Compound & Case & Method & Remark & Quadrupole coupling C_Q of ¹⁷O [MHz] \\
\hline
a-Ga-Zn-O (cation ratio Ga:Zn = 1:2) & O atom (bonded to 1 Ga and 3 Zn; 3.09 Å from the defect) at interstitial H (charge -1; as a hydroxyl; nearest metals Ga at 2.5 Å, Zn at 2.6 Å, Zn at 2.7 Å, Zn at 2.8 Å and Ga at 2.8 Å) & HSE06 on r2SCAN geometries & such values missed their lab check; a learned potential made the glass; metals trap two of the electrons, and in HSE06 such forms are almost never as stable as charge +1 & -3.79 \\
a-In-Zn-O (cation ratio In:Zn = 1:1) & O atom (bonded to 2 In and 1 Zn; to 3 In and 1 Zn without the defect; 3.60 Å from the defect) at interstitial H (charge -1; as a hydroxyl; nearest metals Zn at 2.4 Å, Zn at 2.5 Å, Zn at 2.6 Å, Zn at 2.8 Å and In at 3.3 Å) & HSE06 on r2SCAN geometries & such values missed their lab check; a learned potential made the glass; it may ionize in a larger cell; metals trap two of the electrons, and in HSE06 such forms are almost never as stable as charge +1; the sign means little, as η is near 1 & 3.81 \\